DFT results

Crystal, System, Functional, Remark, Result
free-standing (112) slab of tetragonal (P42/nmc) HfO2 with 5 cation layers, "indices in the a, b, c = 3.6, 3.6, 5.2 Å setting, adsorbate-free, no symmetry breaking allowed", r²SCAN+rVV10, the same calculation in HSE06 missed its lab check; keeps its phase only while its symmetry is held; the k-mesh can miss a band edge, "ionisation energy (from the bulk band edge, mean of both faces) 6.70 eV"
"freestanding (111)-oriented ZrO2 thin film 5 cation layers thick, cut from the ferroelectric orthorhombic Pca2_1 phase", "polar axis c, in-plane lattice relaxed, with areas as cut, with 1 × (OH⁻ added on the positive face and H⁺ added on the negative face) per 46 Å² cell", r²SCAN+rVV10, not checked against measurements; sensitive to the arrangement of H; the k-mesh can miss a band edge, ionisation energy (polarization's positive face) 6.40 eV; ionisation energy (polarization's negative face) 6.43 eV; electron affinity (polarization's positive face) 2.15 eV; electron affinity (polarization's negative face) 2.19 eV; calculated band gap (counting any surface states) 4.25 eV
"freestanding (111)-oriented Hf0.5Zr0.5O2 thin film 2 cation layers thick, cut from the ferroelectric orthorhombic Pca2_1 phase", "polar axis: c, ordering: alternate Hf and Zr planes, adsorbates: none", r²SCAN+rVV10, not checked against measurements; the k-mesh can miss a band edge, ionisation energy (polarization's positive face) 6.50 eV; ionisation energy (polarization's negative face) 7.25 eV; electron affinity (polarization's positive face) 2.51 eV; electron affinity (polarization's negative face) 3.26 eV; calculated band gap (counting any surface states) 3.99 eV